Calculated properties

[DFT-PBEsol] PbCd2ZnSe4 (space group P1), P1 ordering, 58% unlike pairs: formation energy = -0.49 eV/atom
[OFR2] LiAgVF6 (space group P312) (remark: doubtful: it includes the strain energy of another functional's geometry): formation energy = -2.45 eV/atom
[DFT-r2SCAN] BaNiSn2 (space group Cmcm): density of states within about 0.2 eV of the Fermi level = 0.573 states/eV per atom, shear modulus (Hill average) = 32.26 GPa, Young's modulus (Hill average) = 81.73 GPa, Poisson's ratio (Hill average) = 0.267, longitudinal speed of sound in a polycrystal = 3.845 km/s, transverse speed of sound in a polycrystal = 2.169 km/s
[DFT-r2SCAN] La3Ag3Bi4 (space group I-43d): formation energy = -0.76 eV/atom